Computed values

ωB97X-D3(BJ) gives the homogeneous gas reaction in which In(CH₃)₃ and SnCl₄ swap ligands to yield In(CH₃)₂Cl and Sn(CH₃)Cl₃ a length of the newly formed In–Cl bond in the first product of 2.36 Å, a MBO(In–Cl) for the new bond in the first product of 0.92, a Hirshfeld partial charge on the In atom of the first product of 0.62 e, a length of the new tin–carbon bond in the second reaction product of 2.10 Å, a MBO of the newly formed Sn–C bond in product 2 of 1.08 and a charge on the tin centre in the second product by Hirshfeld partitioning of 0.56 e.